First-principles data

We ran r²SCAN on trigonal CGeSi2 (space group #156) and found that its electronic density of states near the Fermi level (within about 0.2 eV) is 0.168 states/eV per atom.
When hcp ruthenium metal(10-10) surface (14.1 Å thin film) is calculated with GGA-PBEsol, the electronic density of states near the Fermi level (within about 0.2 eV) is 1.272 states/eV per atom.
We ran GGA-PBE on monoclinic NbSi4W(100) surface (space group #12) (12.0 Å thin film) and found that its electronic density of states near the Fermi level (within about 0.2 eV) is 0.496 states/eV per atom.
We ran r2SCAN+rVV10 on a 2D sheet of monoclinic MoNbS4 (space group #8) (thickness of 2 layers) and found that its electronic density of states near the Fermi level (within about 0.2 eV) is 0.446 states/eV per atom.
We ran GGA-PBE on a (10-10)-oriented film of CrGeTe2 (~11 Å thick, indexed on the ordered crystal's axes, outermost Te replaced by Se) (remark: doubtful: the cell may not be fully relaxed) and found that its electronic density of states near the Fermi level (within about 0.2 eV) is 0.359 states/eV per atom, its near-EF spin polarization is 82.77 % and its largest single-site spin moment (m_max) is 3.631 Bohr magnetons.
When the (100) surface of Ni5Ag2 (space group C2/m) (10.2 Å film) is calculated with GGA-PBE, the electronic density of states near the Fermi level (within about 0.2 eV) is 1.338 states/eV per atom, the near-EF spin polarization is -69.69 % and the largest single-site spin moment (m_max) is 0.723 Bohr magnetons.
We ran optB88-vdW on orthorhombic Fe3Mn (space group #65) and found that its electronic density of states near the Fermi level (within about 0.2 eV) is 1.022 states/eV per atom, its ⟨vF⟩ is 3.019 10⁵ m/s, its near-EF spin polarization is 42.84 % and its largest single-site spin moment (m_max) is 2.285 Bohr magnetons.
We ran PBE+D3(BJ) on monoclinic SbSe4V (space group #10) and found that its electronic density of states near the Fermi level (within about 0.2 eV) is 0.598 states/eV per atom, its near-EF spin polarization is 42.64 % and its largest single-site spin moment (m_max) is 0.791 Bohr magnetons.
When the (001) face of orthorhombic zirconium disilicide (ZrSi2) (space group #70) (6.7 Å thin film) is calculated with GGA-PBE, the electronic density of states near the Fermi level (within about 0.2 eV) is 0.715 states/eV per atom.
When tetragonal CHf2N2Ti(001) surface (space group #139) (6.9 Å thin film) is calculated with GGA-PBE, the electronic density of states near the Fermi level (within about 0.2 eV) is 0.313 states/eV per atom.
We ran LDA on a (001) film of Ti2Zn (about 11 Å thick, with Hf for the outermost Ti) and found that its electronic density of states near the Fermi level (within about 0.2 eV) is 1.034 states/eV per atom and its largest single-site spin moment (m_max) is 0.000 Bohr magnetons.
When trigonal Cu5Pt(10-10) surface (space group #164) (4.5 Å thin film) is calculated with GGA-PBEsol, the electronic density of states near the Fermi level (within about 0.2 eV) is 0.394 states/eV per atom.
We ran r²SCAN on the (110) surface of ZrTiSi4 (space group F222) (4.2 Å film) and found that its electronic density of states near the Fermi level (within about 0.2 eV) is 0.350 states/eV per atom.
We ran r²SCAN on φ-AgIn2 and found that its electronic density of states near the Fermi level (within about 0.2 eV) is 0.395 states/eV per atom.
When rock-salt titanium mononitride (space group #225) is calculated with PW91, the electronic density of states near the Fermi level (within about 0.2 eV) is 0.410 states/eV per atom and the ⟨vF⟩ is 7.208 10⁵ m/s.
When a 2D sheet of monoclinic HfS2Se2Sn (space group #10) (thickness of 2 layers) is calculated with LDA, the electronic density of states near the Fermi level (within about 0.2 eV) is 0.226 states/eV per atom.
We ran r²SCAN on the (001) surface of RuO2 (space group P42/mnm) (6.2 Å film) and found that its electronic density of states near the Fermi level (within about 0.2 eV) is 0.561 states/eV per atom.
We ran r²SCAN on cubic HfW(110) surface (space group #221) (7.0 Å thin film) and found that its electronic density of states near the Fermi level (within about 0.2 eV) is 1.289 states/eV per atom.
We ran r2SCAN+rVV10 on a 2D sheet of monoclinic S2SiSnTe2 (space group #6) (thickness 1 layer) and found that its electronic density of states near the Fermi level (within about 0.2 eV) is 0.294 states/eV per atom.
When monoclinic CoFe2MnNi2(001) surface (space group #10) (6.1 Å thin film) is calculated with LDA, the electronic density of states near the Fermi level (within about 0.2 eV) is 0.982 states/eV per atom and the largest single-site spin moment (m_max) is 3.032 Bohr magnetons.
When orthorhombic NbW(100) surface (space group #65) (11.2 Å thin film) is calculated with WC, the electronic density of states near the Fermi level (within about 0.2 eV) is 1.161 states/eV per atom.
When orthorhombic AsClGa2 (space group #31) is calculated with PBE+D4 (remark: doubtful: the cell's symmetry or starting geometry may have kept it from a lower structure), the electronic density of states near the Fermi level (within about 0.2 eV) is 0.044 states/eV per atom.
When a (010)-oriented film of AsPTa2 (thickness ≈ 8 Å, indexed as {100} in the underlying tetragonal cell) is calculated with LDA, the electronic density of states near the Fermi level (within about 0.2 eV) is 0.640 states/eV per atom.
We ran GGA-PBEsol on orthorhombic C3HfNbTa(010) surface (space group #44) (6.7 Å thin film) and found that its electronic density of states near the Fermi level (within about 0.2 eV) is 0.224 states/eV per atom.